Computed values

Crystal & Symmetry & System & Method & Remark & Result & experimental value \\
\hline
CoGaGe & P4/nmm & (001)-oriented surface, 10.9 Å thick film & r²SCAN & doubtful & spin polarization around the Fermi energy 35.12 % & - \\
Ba2AuCu & Amm2 & neutral missing Au atom (v_Au), 24-atom supercell & GGA-PBEsol & - & density of states within about 0.4 eV of the Fermi energy 0.767 states/eV per atom & - \\
In7As3Sb4 & Cm & neutral In vacancy (site 6 of 7), 42-atom cell, from the pure elements & LDA & doubtful: it includes the strain energy of another functional's geometry & formation energy 2.41 eV & - \\
silicon monotelluride & R-3m & isolated sheet, layer count 3 & rev-vdW-DF2 & - & density of states within about 0.2 eV of the Fermi energy 0.109 states/eV per atom & - \\
SnSe3 & P2_1/m & (100)-oriented surface, 11.1 Å thick film & PET-MAD-S 1.6 (machine-learned potential) & - & surface energy 0.13 J m-2 & - \\
YSc2In3N6 & P4/mmm & neutral In vacancy (site 2 of 2), 48-atom cell & HSE & doubtful: the moment doesn't fit the electron count, so bands are partly filled on this k-mesh & calculated maximum gap around the Fermi energy 0.504 eV; calculated gap between the highest occupied and lowest unoccupied levels 0.000 eV; total spin moment ms of the cell 1.75 Bohr magnetons; highest spin moment of any atom 0.236 Bohr magnetons & - \\
Sc2Cu2Bi & P4/mbm & - & r2SCAN+SOC & - & density of states within about 0.2 eV of the Fermi energy 0.383 states/eV per atom & - \\
TiTaNbRh & P4mm & Au substituting for Rh (Au_Rh), dopant: Au, 12.5% & MVS & - & density of states within about 0.4 eV of the Fermi energy 0.739 states/eV per atom & - \\
CoAl6Si2 & P31m & neutral missing Si atom (v_Si), 27-atom host supercell, chemical potentials taken from the elemental phases & GGA-PBEsol & - & formation energy 1.35 eV & - \\
Ba5SrMg4 & P4/mmm & - & r²SCAN & - & density of states within about 0.4 eV of the Fermi energy 1.010 states/eV per atom & - \\
TlCrF6 & R-3 & neutral missing F atom (v_F), 32-atom supercell & GGA-PBEsol & - & total spin moment ms of the cell 11 Bohr magnetons; highest spin moment of any atom 2.615 Bohr magnetons & - \\
Y2Hf2N3 & C2/m & (010)-oriented surface, 8.4 Å thick film & r²SCAN & - & density of states within about 0.2 eV of the Fermi energy 0.451 states/eV per atom & - \\
Ca3Pd9B2Ge & P-3 & La substituting for Ca (12-fold site), 1 in 9 & GGA-PBEsol & - & density of states within about 0.4 eV of the Fermi energy 0.333 states/eV per atom & - \\
ordered Cs0.5K0.5C & Pnma & (010)-oriented surface, 8.8 Å thick film & r²SCAN & - & calculated E_gap 3.01 eV & - \\
RhClI2 & C2/m & isolated sheet, layer count 2 & r2SCAN+D3(BJ) & - & average electron effective mass 1.49 m_0 & - \\
Sr2Zn3O5 & - & (010) film, about 8 Å thick (on the ordered crystal's own axes) & sX-LDA & - & calculated Eg (direct) 3.086 eV & - \\
manganese monoboride & Cmcm & (001)-oriented surface, 8.8 Å thick film & PBEsol+DMFT & - & calculated E_gap 0.00 eV & bulk MnB (Pnma): band gap 0 eV (a metal, no gap) \\
InSbTe2 & P2_1/m & - & rVV10 & - & average volume per atom 33.4 Å^3/atom & - \\
VNbO4 & Cmm2 & (010) surface, 10.0 Å film & PBEsol+DMFT & - & calculated E_gap 0.00 eV & - \\
Sn3SeTe2 & P-3m1 & (11-20)-oriented surface, 4.4 Å thick film & GGA-PBEsol & - & surface energy 0.26 J m-2 & - \\
Zn2SnSiN4 & I-4 & Bi substituting for Sn (Bi_Sn), 1-in-5 replacement & GGA-PBEsol & - & substitutional energy 2.68 eV & - \\
Ca3Ag2Zn & Cmmm & (100)-oriented surface, 12.8 Å thick film & LDA & doubtful: it includes the strain energy of another functional's geometry & surface energy 0.75 J m-2 & - \\
TlHfSe2Cl & P2_1/m & (100)-oriented surface, 8.2 Å thick film & HSE & - & calculated Eg (direct) 2.368 eV & - \\
TaNb4Si3 & C2/c & neutral Ta-on-Nb antisite (Ta_Nb), 32-atom host supercell, chemical potentials taken from the elemental phases & GGA-PBEsol & - & formation energy 0.14 eV & - \\